DFT results

- La6Ir3Te (space group P2_1/m): r²SCAN Te 5s orbital occupancy per atom 1.7, E_F-referenced center of mass of the occupied Te 5s partial DOS -11.83 eV, Te 5p orbital occupancy per atom 4.5, E_F-referenced center of mass of the occupied Te 5p partial DOS -3.53 eV
- Ba2Ca3Au4 (space group P2_1/c): r²SCAN Ba 5p orbital occupancy per atom 6.0, E_F-referenced center of mass of the occupied Ba 5p partial DOS -14.24 eV, Au 5d orbital occupancy per atom 9.9, E_F-referenced center of mass of the occupied Au 5d partial DOS -4.77 eV
- Y4GeSiC (space group Cmcm): r²SCAN Y 4d orbital occupancy per atom 1.9, Ge 4s orbital occupancy per atom 1.4, E_F-referenced center of mass of the occupied Ge 4s partial DOS -8.22 eV, Ge 4p orbital occupancy per atom 3.4, E_F-referenced center of mass of the occupied Ge 4p partial DOS -1.93 eV, Si 3p orbital occupancy per atom 3.4
- CsK2BiI6 (space group R3): r²SCAN+rVV10 Bi 6p orbital occupancy per atom 2.2, I 5p orbital occupancy per atom 5.5, I 5p-band center vs. VBM (occupied states) -0.72 eV
- LaNiPO (space group P4/nmm): r²SCAN P 3p orbital occupancy per atom 3.8, E_F-referenced center of mass of the occupied P 3p partial DOS -4.04 eV, O 2p orbital occupancy per atom 4.6, E_F-referenced center of mass of the occupied O 2p partial DOS -3.93 eV
- Pd4CuAl5 (space group P4/mmm): r²SCAN Pd 4d orbital occupancy per atom 9.4, E_F-referenced center of mass of the occupied Pd 4d partial DOS -4.19 eV, Cu 3d orbital occupancy per atom 9.7, E_F-referenced center of mass of the occupied Cu 3d partial DOS -4.17 eV, Al 3p orbital occupancy per atom 2.3, E_F-referenced center of mass of the occupied Al 3p partial DOS -4.40 eV
- Tm3Co2Ge4 (space group C2/m): r²SCAN Ge 4p orbital occupancy per atom 3.0, E_F-referenced center of mass of the occupied Ge 4p partial DOS -3.23 eV
- BaLaFe2O6 (space group P4/mmm): r²SCAN+U Fe 3d orbital occupancy per atom 5.6, E_F-referenced center of mass of the occupied Fe 3d partial DOS -6.41 eV, O 2p orbital occupancy per atom 5.1, E_F-referenced center of mass of the occupied O 2p partial DOS -3.03 eV
- Ba2PtAs2 (space group C2/m): r²SCAN+rVV10 As 4p orbital occupancy per atom 4.3, E_F-referenced center of mass of the occupied As 4p partial DOS -2.28 eV
- Ba6RhPtAu2 (space group R3): r²SCAN Au 5d orbital occupancy per atom 9.9, E_F-referenced center of mass of the occupied Au 5d partial DOS -4.69 eV
- ThMgSn (space group I4/mmm): r²SCAN Th 6d orbital occupancy per atom 3.1, E_F-referenced center of mass of the occupied Th 6d partial DOS -1.88 eV, Th 5f orbital occupancy per atom 0.4, E_F-referenced center of mass of the occupied Th 5f partial DOS -1.31 eV, Sn 5s orbital occupancy per atom 1.4, E_F-referenced center of mass of the occupied Sn 5s partial DOS -7.65 eV
- Cu2PtSe4 (space group Imma): r²SCAN Cu 3d orbital occupancy per atom 9.6, E_F-referenced center of mass of the occupied Cu 3d partial DOS -2.77 eV, Pt 5d orbital occupancy per atom 8.4, E_F-referenced center of mass of the occupied Pt 5d partial DOS -4.18 eV, Se 4p orbital occupancy per atom 4.5, E_F-referenced center of mass of the occupied Se 4p partial DOS -3.53 eV
- BaLaInO4 (space group Pca21): r²SCAN Ba 5p orbital occupancy per atom 5.8, Ba 5p-band center vs. VBM (occupied states) -10.44 eV, La 5d orbital occupancy per atom 1.2, La 5d-band center vs. VBM (occupied states) -1.92 eV, La 4f orbital occupancy per atom 0.2, La 4f-band center vs. VBM (occupied states) -1.23 eV
- Hf8In2C3N3 (space group P-3m1): r²SCAN C 2p orbital occupancy per atom 3.3, E_F-referenced center of mass of the occupied C 2p partial DOS -3.46 eV, N 2p orbital occupancy per atom 4.1, E_F-referenced center of mass of the occupied N 2p partial DOS -5.94 eV
- La5CoAg2 (space group Pbam): r²SCAN Ag 4d orbital occupancy per atom 9.7, E_F-referenced center of mass of the occupied Ag 4d partial DOS -5.21 eV
- Fr2Hf(BO3)2 (space group R-3m): r²SCAN Hf 5d orbital occupancy per atom 1.7, Hf 5d-band center vs. VBM (occupied states) -3.98 eV, B 2p orbital occupancy per atom 1.0, B 2p-band center vs. VBM (occupied states) -4.63 eV, O 2p orbital occupancy per atom 5.0, O 2p-band center vs. VBM (occupied states) -2.91 eV